Computed values

Task: estimate the rev-vdW-DF2 result for Ru(OH)* dissociation to RuO* + H* at the (10-15) surface of ruthenium (remark: this method puts whole depositions too far uphill).
Answer: ΔE<sub>rxn</sub> (species adsorbed separately) -0.45 eV

Task: estimate the rev-vdW-DF2 result for *HCOOH → *CHOH + *O on Mo(110) predosed with oxygen to 10.7 atoms nm⁻² (1.12 nm² cell) (remark: not checked against measurements; the layer rearranges into a lower form than its reference; the layer has a lower arrangement that the search missed).
Answer: ΔE<sub>rxn</sub> (species adsorbed separately) -1.02 eV

Q: What does optB88-vdW//rev-vdW-DF2 give for the reaction Rh(MeCp)(chd)* → Rh(cyclo[C(CH2)CHCHCHCH])(chd)* + H* on Rh(111) (chd: 1,3-cyclohexadiene) (remark: this method puts whole depositions too far uphill)?
A: The ΔE<sub>rxn</sub> (species adsorbed separately) is -2.16 eV.